compound  symmetry  system  experiment  method  result
Ni4Al3In  Im-3m  -  -  PET-OMat-S (machine-learned potential)  shear modulus (VRH average) 60.86 GPa; polycrystalline Young's modulus (Hill) 160.6 GPa; single-crystal elastic constant C11 184.5 GPa; single-crystal elastic constant C12 129.8 GPa; single-crystal elastic constant C44 103.0 GPa; Hill-averaged Poisson ratio 0.319
AsGaIn$_2$P$_2$  Imm2, orthorhombic  -  -  PBEsol  shear modulus (VRH average) 35.57 GPa; polycrystalline Young's modulus (Hill) 90.80 GPa; Hill-averaged Poisson ratio 0.276; Vickers hardness predicted by an empirical model 5.371 GPa; longitudinal wave velocity of the polycrystalline aggregate 4.823 km/s
hafnium carbide  P6$_3$/mmc, hexagonal  starting from the NiAs-type structure  HfC (Fm-3m): shear modulus 193 GPa (polycrystal, 298 K, C/Hf 0.967, adjusted to zero porosity), Poisson's ratio 0.17 (298 K, approximate value); HfC (rock salt, Fm-3m): Young's modulus 424 GPa  PET-MAD-S 1.6 (machine-learned potential)  shear modulus (VRH average) 115.4 GPa; polycrystalline Young's modulus (Hill) 289.6 GPa; energy relative to the rock-salt phase 552.5 meV atom⁻¹; Hill-averaged Poisson ratio 0.255; longitudinal wave velocity of the polycrystalline aggregate 5.417 km/s; v$_t$ (polycrystal) 3.107 km/s
Al$_4$As$_5$Ga  Cm, monoclinic  -  -  MACE-MPA-0 (machine-learned potential)  shear modulus (VRH average) 34.92 GPa; polycrystalline Young's modulus (Hill) 91.59 GPa; Hill-averaged Poisson ratio 0.311; Vickers hardness predicted by an empirical model 5.273 GPa; longitudinal wave velocity of the polycrystalline aggregate 5.710 km/s; v$_t$ (polycrystal) 2.988 km/s